Calculated properties

Compound & Symmetry & System & Method & Remark & Result & experiment \\
\hline
WMoCo$_{2}$ & Cmmm & - & PBEsol & doubtful & mean Fermi velocity 4.558 10⁵ m/s & - \\
ZnCdSe$_{2}$ & Cmmm & - & HSE06 & - & volume 27 Å³/atom & - \\
MgLaZn & P-62m & - & r2SCAN & - & volume 25 Å³/atom & - \\
InGeAsS & P3m1 & - & PET-OMAD-S+D3(BJ) (machine-learned potential) & without LO-TO splitting & highest zone-center phonon 287 cm-1 & - \\
Ag3SbS2Te2 & C2 & - & PBEsol & - & volume 27 Å³/atom & - \\
InGa$_{3}$P$_{3}$As & Amm2 & -0.5% uniaxial strain parallel to [001] & PBEsol & without LO-TO splitting & highest zone-center phonon 357 cm-1 & - \\
Ta2Mo & P-3m1 & - & r2SCAN & - & resistivity from phonons at 300 K (in the basal plane) 14.55 μΩ cm; resistivity from phonons at 300 K (along c) 17.75 μΩ cm; electron-phonon coupling constant λ 0.676; electrons' mean free path at 300 K 4.912 nm & - \\
Sc$_{3}$HfZr$_{2}$Ni$_{6}$ & C2/m & +2% (001) biaxial strain & PET-MAD-S 1.6 (machine-learned potential) & - & volume 16 Å³/atom & - \\
pyrite-type SiP$_{2}$ & Pa-3 & - & r2SCAN+D3(BJ)-ATM+SOC & - & calculated band gap 0.0 eV & SiP2 (phase not stated): band gap 2.0 eV \\
Na$_{2}$HOCl & P4mm & - & GW (G0W0@HSE06) & - & calculated band gap 7.7 eV & - \\
La$_{2}$Rh$_{2}$AlSi & P4mm & - & PET-OMat-S (machine-learned potential) & - & bulk modulus 61 GPa & - \\
YAuNi & Imma & - & HSE06 & - & formation energy -0.5 eV/atom & - \\